Computed values

ErLiMgN4W (space group Pc, monoclinic)
functional: r2SCAN
d_h: 27.3 pC/N
largest shear piezoelectric strain constant: 122.6 pC/N
k²_max (thickness-shear mode): 57.1 %

BHO2 (space group Pna21, orthorhombic)
functional: r2SCAN
d_h: 6.4 pC/N
lowest eigenvalue of the piezoelectric strain tensor d_3jk (field along polar axis 3): -10.5 pC/N
largest shear piezoelectric strain constant: 22.3 pC/N
k²_max (thickness-shear mode): 26.7 %
thin-film sensor figure of merit (FOM) under substrate clamping: 15.2 GV/m

Fe3H6NaO14S2 (space group C2, monoclinic)
functional: PBEsol+U
d_h: 4.0 pC/N
lowest eigenvalue of the piezoelectric strain tensor d_3jk (field along polar axis 3): -0.3 pC/N
k²_max (thickness-shear mode): 0.3 %

NNaSn (space group P63mc, hexagonal)
functional: r2SCAN+rVV10
d_h: 3.8 pC/N
lowest eigenvalue of the piezoelectric strain tensor d_3jk (field along polar axis 3): 0.4 pC/N
largest shear piezoelectric strain constant: 101.1 pC/N
k²_max (thickness-shear mode): 32.0 %

LiAl4O5(OH)3 (space group Cm)
functional: r2SCAN
d_h: 6.7 pC/N
largest shear piezoelectric strain constant: 4.3 pC/N
k²_max (thickness-shear mode): 3.9 %

AlKS3Zn (space group Cc, monoclinic)
functional: r2SCAN
d_h: 0.6 pC/N
largest shear piezoelectric strain constant: 13.4 pC/N
k²_max (thickness-shear mode): 3.2 %
thin-film sensor figure of merit (FOM) under substrate clamping: 4.3 GV/m

Mg2ZnP2 (space group P3m1)
functional: r2SCAN
d_h: 9.4 pC/N
lowest eigenvalue of the piezoelectric strain tensor d_3jk (field along polar axis 3): -7.6 pC/N
largest shear piezoelectric strain constant: 31.4 pC/N
k²_max (thickness-shear mode): 12.0 %

HfLi2MgNb2O18W3 (space group P3, trigonal)
functional: r2SCAN
d_h: 8.1 pC/N
lowest eigenvalue of the piezoelectric strain tensor d_3jk (field along polar axis 3): 0.0 pC/N
largest shear piezoelectric strain constant: 110.0 pC/N
k²_max (thickness-shear mode): 58.2 %